With r2SCAN+D3(BJ), we obtain for a Tl atom occupying a Sn lattice site (site 3 of 5) in triclinic CdSn5O6 in P1 (site fraction 1/15) an a of 5.404 angstrom, a lattice constant b of 5.831 angstrom, a c lattice constant of 7.743 angstrom, a mean distance between the dopant and its 4 nearest neighbours of 2.538 angstrom and a relative variation of the volume per atom of 1.557 %.